formula & symmetry & case & method & formation enthalpy [eV/atom] & measured \\
\hline
MnCoNiSb & F-43m & - & r²SCAN & -0.11 & - \\
Ta3W2GeC4 & P-6m2 & no spin & r²SCAN & -0.34 & - \\
La2CoVO6 & P-1 & - & r2SCAN+U & -2.99 & - \\
Ta5Os4Ir4Pt3 & P-42m & - & GGA-PBE & -0.47 & - \\
K2CeAg2S4 & C2/m & - & r2SCAN+rVV10 & -1.30 & - \\
MnCo3C & Pm-3m & - & r²SCAN & 0.03 & - \\
LuSc2ReC4 & Immm & - & r²SCAN & -0.46 & - \\
Tl2SeO3 & Cm & - & r²SCAN & -0.92 & - \\
NaLuMnSc2F12 & P1 & - & r²SCAN & -3.86 & - \\
SiF4 & I-43m & - & PBE+D3 & -3.14 & - \\
RbSbOF4 & P-1 & - & r²SCAN & -2.55 & - \\
(PH4)(PHF2)2(PO2F2) & C2 & - & r2SCAN+rVV10 & -1.43 & - \\
CaBe4CN2 & R-3m & - & r²SCAN & -0.84 & - \\
(NH4)2ReCl6 & Fm-3m & - & r2SCAN+rVV10 & -0.81 & formation enthalpy = -1056 kJ/mol, or -0.6438 eV/atom \\
KInTi2O6 & Pmc21 & - & r2SCAN+U & -2.70 & - \\
CaLaIr4 & R-3m & - & r²SCAN & -0.66 & - \\
FeZrOF5 & Pm & - & r2SCAN+U & -3.17 & - \\
CaMnC & P4/nmm & - & r²SCAN & -0.10 & - \\
Na8SnO6 & R-3 & - & r2SCAN+rVV10 & -1.57 & - \\
BaSc2Si2O8 & R-3 & - & r²SCAN & -3.35 & - \\
Cs4BiCl & I41/a & - & GGA-PBE & -0.86 & - \\
Ca2Os2Al2B & I4/mmm & - & r²SCAN & -0.39 & - \\
BaAuF & P4/nmm & - & HSE & -2.26 & - \\
Ti3SbN & Cmcm & - & r²SCAN & -1.11 & - \\
TlNbWO6 & Ima2 & - & HSE & -2.21 & - \\
K2BaCd3 & P63/mmc & - & r²SCAN & -0.09 & - \\
Tl3Cr4O12 & R3 & - & r2SCAN+U & -1.62 & - \\
Ti3Ge & I-4 & - & r²SCAN & -0.48 & - \\
LiCo2Sb6 & R-3 & - & r²SCAN & -0.12 & - \\
CuAl3O6 & R3 & - & GGA-PBE & -2.28 & - \\
ThGeTe & P4/nmm & - & r2SCAN+rVV10 & -1.11 & - \\
Ce2UO6 & Immm & - & r2SCAN+U & -3.77 & - \\